Y2C3N6 (C2/m) was studied in DFT (PBEsol) (remark: doubtful), where its hole conductivity effective mass (directional harmonic mean) equals 1.454 m_0. Within WC, ZnInGaSe3Te (P1) is found to have a hole conductivity effective mass (directional harmonic mean) of 0.221 m_0. KBrCl2 (R-3m) was studied in TASK, where its hole conductivity effective mass (directional harmonic mean) equals 1.852 m_0. Within r2SCAN meta-GGA, TlPbGaCl6 (P3) is found to have a hole conductivity effective mass (directional harmonic mean) of 2.091 m_0. BiInS3 (R-3) was studied in r2SCAN+D3(BJ), where its hole conductivity effective mass (directional harmonic mean) equals 1.132 m_0. LaAlF6 (Fm-3m) was studied in HSE06 hybrid DFT (remark: doubtful), where its hole conductivity effective mass (directional harmonic mean) equals 5.951 m_0. Within r2SCAN meta-GGA, Na2CaSnSTe3 (Cm) (remark: doubtful) is found to have a hole conductivity effective mass (directional harmonic mean) of 1.052 m_0. Cs2KAc3Te6 (C2/m) was studied in r2SCAN meta-GGA, where its hole conductivity effective mass (directional harmonic mean) equals 0.534 m_0, its highest zone-center phonon frequency of the computed cell equals 119.9 1/cm and its enthalpy of mixing ΔH_mix from the R-3m end members CsAcTe2 and KAcTe2 equals 10.47 meV/atom. Within r2SCAN+D3(BJ), ordered GaBr0.75Cl0.25 (Cm) (remark: doubtful: it relaxed to a cell whose proportions differ from the given one's by over 8%) is found to have a hole conductivity effective mass (directional harmonic mean) of 0.200 m_0, a G_Hill of 12.41 GPa, a Hill-averaged Young's modulus of 30.16 GPa, a highest zone-center phonon frequency of the computed cell of 330.0 1/cm and a Poisson's ratio (Voigt–Reuss–Hill average) of 0.215. Within DFT (PBEsol), BaCaGeS4 (P21/m) is found to have a hole conductivity effective mass (directional harmonic mean) of 0.631 m_0. Within WC, Ba2Ca2As2O (I4/mmm) is found to have a hole conductivity effective mass (directional harmonic mean) of 0.218 m_0. MgZn3SeSTe2 (Pm) was studied in r2SCAN meta-GGA, where its hole conductivity effective mass (directional harmonic mean) equals 0.321 m_0. Sn2Pb2SeTe3 (R3m) was studied in DFT-LDA (remark: doubtful: the gap is so narrow that the bands may be inverted), where its hole conductivity effective mass (directional harmonic mean) equals 0.066 m_0. Within PBEsol+D3(BJ), CsNaMg2AsP (Imm2) is found to have a hole conductivity effective mass (directional harmonic mean) of 0.600 m_0 and an enthalpy of mixing ΔH_mix from the P4mm end members CsNaMg2P2 and CsNaMg2As2 of 1.434 meV/atom. Within LMBJ, HfAuGa (F-43m) is found to have a hole conductivity effective mass (directional harmonic mean) of 0.730 m_0. Li5VO5 (C2/m) was studied in r2SCAN meta-GGA (remark: doubtful), where its hole conductivity effective mass (directional harmonic mean) equals 1.500 m_0. Ba2Al2Se5 (P-3m1) was studied in rVV10 (remark: doubtful), where its hole conductivity effective mass (directional harmonic mean) equals 0.761 m_0. Within r2SCAN meta-GGA, Cd2Pb2STe3 (P3m1) is found to have a hole conductivity effective mass (directional harmonic mean) of 0.605 m_0. Within r2SCAN meta-GGA, In3BP4 (Amm2) is found to have a hole conductivity effective mass (directional harmonic mean) of 0.135 m_0. Within DFT (PBEsol), SrGeSSe (P4/mmm) is found to have a hole conductivity effective mass (directional harmonic mean) of 0.112 m_0, a G_Hill of 31.19 GPa, a Hill-averaged Young's modulus of 79.06 GPa, a c11 of 96.37 GPa and a c12 of 48.74 GPa. NaLi2Nb3O6 (Cm) was studied in r2SCAN meta-GGA, where its hole conductivity effective mass (directional harmonic mean) equals 0.717 m_0, its highest zone-center phonon frequency of the computed cell equals 640.4 1/cm and its enthalpy of mixing ΔH_mix from the R3m end members LiNbO2 and NaNbO2 equals 21.04 meV/atom. Within HLE17, Cd2GeSe4 (I-4) (remark: doubtful) is found to have a hole conductivity effective mass (directional harmonic mean) of 0.485 m_0. Within v2-sregTM, RbKCsTiOF5 (Imm2) (remark: doubtful) is found to have a hole conductivity effective mass (directional harmonic mean) of 1.905 m_0. Sr2AgO2I (R-3m) was studied in EV93 (remark: doubtful), where its hole conductivity effective mass (directional harmonic mean) equals 5.928 m_0.